Calculations on an N atom (in H3N2; bonded to H and N, and to 2 Ni of the surface) of the adsorbed product of the step N2H4 → NHNH2* + H* (N2H4 dissociates at a bond to H) on bare (111)-oriented nickel surface (coverage 1.20 × 10¹⁴ cm⁻²) with r2SCAN on r2SCAN+rVV10 geometries (remark: the product may have lower forms) yield a Bader charge of N (ground state) of -0.79 e, a Bader charge of N (with the core hole, counting its charge) of -0.85 e and an adsorbate's gain of Bader electrons with the core hole (which overstates the charge transfer) of 0.63. Calculations on an N atom (in C8H27HfN4; bonded to 2 C and Hf) of reacted Hf(NMe2)4 (turned into C8H27HfN4 (with H3 from the slab, on O)) on TiN(111) with a complete O monolayer at the would-be N positions and 1/3 ML of H bound to O (coverage 0.62 × 10¹⁴ cm⁻²) with r2SCAN on r2SCAN+rVV10 geometries (remark: an idealized termination; other products may be lower) yield a Bader charge of N (ground state) of -1.27 e. With r2SCAN meta-GGA, we obtain for a pair made of silicon substituting for boron and a nitrogen vacancy in hexagonal BN (experimental lattice constants, q = -2) a Bader charge of N (mean over 2 atoms 2.8 Å from the defect's centre) of -2.24 e, a Bader charge of N (one atom 2.9 Å from the defect's centre) of -2.21 e, a Bader charge of B (mean over 2 atoms 3.1 Å from the defect's centre) of 2.20 e, a Bader charge of N (mean over 2 atoms 3.1 Å from the defect's centre) of -2.22 e and a Bader charge of N (one atom 3.2 Å from the defect's centre) of -2.21 e. With r2SCAN on r2SCAN+rVV10 geometries, we obtain for an N atom (bonded to 2 C and Al; accepting an H bond from O; one of 3 alike) of intact adsorbed Al(NMe2)3 on hydroxylated α-Al2O3(0001), with 15.3 bridging OH per nm² (coverage 0.73 per nm²) a Bader charge of N (ground state) of -1.46 e, a Bader charge of N (with the core hole, counting its charge) of -1.29 e, an adsorbate's gain of Bader electrons with the core hole (which overstates the charge transfer) of 0.13 and a range of the initial-state N 1s shifts over the like atoms (highest less lowest) of 0.50 eV. Calculations on an N atom (in C6H18N3Sn; bonded to 2 C and Sn) of reacted Sn(NMe2)4 (split into C6H18N3Sn (on Ta) and C2H6N (on Ta)) on bare cubic TaN(100), distorted (coverage 0.65 per nm²) with r2SCAN on r2SCAN+rVV10 geometries (remark: the thin slab distorts; the surface is metastable, as it has a lower form; other products may be lower) yield a Bader charge of N (ground state) of -1.29 e. With r2SCAN meta-GGA, we obtain for interstitial nitrogen in Mo$_{2}$C in Pbcn (another low-energy site, N with 6 Mo and 2 C neighbors, 2.07 Å from the nearest ideal Mo lattice position) a Bader charge of N of -1.44 e and a Bader volume of N of 8.4 Å³. Calculations on an N atom (in C8H24N4Ta; bonded to 2 C and Ta, and to Al of the surface; one of 2 alike) of reacted Ta(NMe2)5 (split into C8H24N4Ta (on Al and N) and C2H6N (on Al)) on pristine AlN (10-10) facet (coverage 0.59 × 10¹⁴ cm⁻²) with r2SCAN on r2SCAN+rVV10 geometries (remark: other products may be lower) yield a Bader charge of N (ground state) of -1.38 e, a Bader charge of N (with the core hole, counting its charge) of -1.27 e, an adsorbate's gain of Bader electrons with the core hole (which overstates the charge transfer) of 0.20 and a range of the initial-state N 1s shifts over the like atoms (highest less lowest) of 0.11 eV. With r2SCAN on r2SCAN+rVV10 geometries, we obtain for an N atom (bonded to O and Co) of intact adsorbed Co(CO)3(NO) on hydroxylated m-HfO$_{2}$(-111) slab with 2.3 singly coordinated and 2.3 bridge-bonded OH groups per nm² of surface (coverage 0.76 × 10¹⁴ cm⁻²) (remark: a bond of the surface opens) a Bader charge of N (ground state) of 0.07 e, a Bader charge of N (with the core hole, counting its charge) of -0.33 e and an adsorbate's gain of Bader electrons with the core hole (which overstates the charge transfer) of 0.25. With r2SCAN on r2SCAN+rVV10 geometries, we obtain for a surface N atom (bonded to H and Si, and to Si of the adsorbate; donating an H bond to N; level with the adsorbate-free surface's top heavy atom) beside the adsorbed product of the step N-SiH2Cl* + N2H4 → N-SiH2(NHNH2)* + HCl (earlier: SiH2Cl2 binds at N-H and loses Cl as HCl) on NH$_{2}$/NH-terminated β-Si$_{3}$N$_{4}$(0001) with 6.0 NH$_{2}$ nm⁻² and 6.0 NH nm⁻² (coverage 0.67 × 10¹⁴ cm⁻²) (remark: the product may have lower forms) a Bader charge of N (ground state) of -2.03 e and a Bader charge of N (with the core hole, counting its charge) of -1.60 e. With r2SCAN on r2SCAN+rVV10 geometries, we obtain for an N atom (bonded to 2 C and Hf, and to Ni of the surface) of intact adsorbed HfCp(NMe2)3 on clean NiSi(010) slab (Miller indices referred to the Pnma cell with b shortest) (coverage 0.44 × 10¹⁴ cm⁻²) (remark: the thin slab distorts; the surface is metastable, as it has a lower form) a Bader charge of N (ground state) of -1.23 e, a Bader charge of N (with the core hole, counting its charge) of -1.19 e and an adsorbate's gain of Bader electrons with the core hole (which overstates the charge transfer) of 0.51. With r2SCAN on r2SCAN+rVV10 geometries, we obtain for a surface N atom (bonded to 3 Ga, and to C of the adsorbate; level with the adsorbate-free surface's top heavy atom) beside intact adsorbed RuCp2 on pristine GaN (10-10) facet (coverage 1.01 × 10¹⁴ cm⁻²) (remark: partly dissociated, with a bond stretched by over 18%) a Bader charge of N (ground state) of -1.42 e and a Bader charge of N (with the core hole, counting its charge) of -1.27 e. Calculations on an N atom (in C2H6NSb; bonded to 2 C and Sb) of the adsorbed product of the step O-Sb(NMe2)2* + H → O-Sb(NMe2)* + HNMe2 (earlier: Sb(NMe2)3 binds at O-H and loses NMe2 as HNMe2) on low-cristobalite SiO$_{2}$ (101) facet terminated by single silanols at 4.9/nm² (coverage 0.61 × 10¹⁴ cm⁻²) with r2SCAN on r2SCAN+rVV10 geometries (remark: the product may have lower forms; less sure, as electrons probably drifted into a level that the hole pulls down) yield a Bader charge of N (with the core hole, counting its charge) of -1.20 e, a local spin moment of N (with the core hole) of 0.02 μB and an adsorbate's gain of Bader electrons with the core hole (which overstates the charge transfer) of 0.14. With r2SCAN meta-GGA, we obtain for the V_O–N complex in IrO$_{2}$ in P4$_{2}$/mnm (N coordinated by 3 Ir and 1 O) a Bader charge of N of -0.73 e and a Bader volume of N of 9.7 Å³. Calculations on an N atom (bonded to 2 C and Si, and to La of the surface) of intact adsorbed SiMe3(NMe2) on clean hexagonal La$_{2}$O$_{3}$(0001) (coverage 0.83 × 10¹⁴ cm⁻²) with r2SCAN on r2SCAN+rVV10 geometries yield a Bader charge of N (ground state) of -1.49 e. With r2SCAN meta-GGA, we obtain for interstitial N in TiB2 in P6/mmm (most stable site, N next to 2 B, host B displaced off the lattice sites) a Bader charge of N of -2.25 e and a Bader volume of N of 9.3 Å³. Calculations on an N atom (in C6H18N3Ti; bonded to 2 C and Ti, and to Ir of the surface; one of 2 alike) of the adsorbed product of the step Ti(NMe2)4 → Ti(NMe2)3* + NMe2* on bare (111)-oriented iridium surface (coverage 0.98 × 10¹⁴ cm⁻²) with r2SCAN on r2SCAN+rVV10 geometries (remark: the product may have lower forms) yield a Bader charge of N (ground state) of -1.17 e, a Bader charge of N (with the core hole, counting its charge) of -1.17 e and an adsorbate's gain of Bader electrons with the core hole (which overstates the charge transfer) of 0.73.